DFT results

## Hf1 S2 Se2 Ti1 [No. 12], two-dimensional crystal, 4-layer slab
HSE06+D3 results
cleavage energy: 0.3 J/m2

## CrMnFeNi5 [Immm]
PBEsol results
remark: doubtful
average distance from Mn to its 12 nearest neighbors: 2.484 Å

## S8 Sn1 Ta1 Ti2 [No. 10]
LDA results
calculated band-gap energy: 0.0 eV

## YZr2Ga9 [P4/mmm], Ti substituting for Zr, 1 in 4
HSE06 results
density of states within about 0.4 eV of the Fermi energy: 0.338 states/eV per atom

## Ba2 Ge6 Ni1 Pt1 [No. 38]
MACE-MPA-0 (machine-learned potential) results
ΔE_f: -0.5 eV per atom

## W2O3I4 [P-1], Te substituting for I (site 3 of 3), 1 in 16
optPBE-vdW results
remark: doubtful: the moment doesn't fit the electron count, so bands are partly filled on this k-mesh
net magnetic moment of the simulation cell (spin only): 0.654 μB
max. atomic spin moment m_s: 0.102 μB

## B2 Gd1 Ru2 [No. 70], (010) surface, slab thickness = 6.7 Å
r²SCAN results
density of states within about 0.2 eV of the Fermi energy: 0.603 states/eV per atom
degree of spin polarisation around E_F: -1.69 %
max. atomic spin moment m_s: 6.825 μB

## Cs1 F6 Li1 Ti1 [No. 149], (11-20) surface, slab thickness = 5.3 Å
MS-B86bl results
remark: doubtful: it includes the strain energy of another functional's geometry
γ_surf: 0.1 J/m2

## BaLaNiRuO6 [I-4], Ga substituting for Ru, 1 in 4
PBEsol+DMFT results
largest long-lived d-shell local moment in the paramagnetic state: 2.402 μB
max. instantaneous d moment: 2.711 μB

## Ti2Ge [I4/mcm]
HISS results
calculated band-gap energy: 0.0 eV

## B1 hafnium(IV) carbide
PBEsol results
density of states within about 0.4 eV of the Fermi energy: 0.143 states/eV per atom

## As3 Ga2 In3 Sb2 [No. 44], (010) surface, slab thickness = 8.7 Å
HSE06 results
calculated band-gap energy: 0.9 eV

## AgMnSe2 [R3m], (11-20) surface, 7.3 Å film
r²SCAN results
remark: not the ground state
density of states within about 0.2 eV of the Fermi energy: 0.311 states/eV per atom
degree of spin polarisation around E_F: 100 %
max. atomic spin moment m_s: 4.081 μB

## As2 Cu1 Lu1 [No. 129], Mn_Cu center, 1 of 8 replaced
r²SCAN results
remark: doubtful
energy of substitution: -0.5 eV

## Mg2 Mo3 O8 [No. 186], Cd_Mg center (6-fold site), 1 of 4 replaced
r²SCAN results
remark: doubtful: a label or description may not fit the structure that was computed
unit cell dimension a: 5.755 Å
cell length c: 10.68 Å
mean distance between the dopant and its 6 nearest neighbours: 2.291 Å
ΔV_atom/V_atom: 3.345 %

## ZrCo2Al [Fm-3m], (110) surface, 6.4 Å film
LDA results
E_vac − E_F: 4.4 eV